First-principles data

Within r2SCAN+rVV10, a vacuum-separated HfO2 (100) slab containing 6 cation planes and constructed from the non-centrosymmetric orthorhombic structure (space group Pca2_1) (c as the polar axis, biaxial strain of -3%, no adsorbates) (remark: not checked against measurements) is found to have a specific surface energy (mean of both faces, relative to the equally strained crystal) of 2.06 J m-2, a total energy referenced to the zero-strain bulk monoclinic phase (space group P21/c) of 634.9 meV per cation, an energy of the bulk counterpart under the same strain above the strain-free bulk P21/c phase of 126.5 meV per cation and an absolute vacuum-level difference between the two surfaces of 0.00 eV.